DFT results

Q: What does PBEsol ΔSCF on r2SCAN geometries give for H_{i}-V_{Ga} in monoclinic IGZO in P2/m, No. 10 (Ga and Zn ordered in rows, charge -2, atom: Zn with 5 O at 1.96 to 2.09 Å, 3.0 Å from the defect) (remark: such values missed their lab check, which had only other elements)?
A: The ΔE_B(Zn 2p) relative to the perfect crystal is -0.99 eV.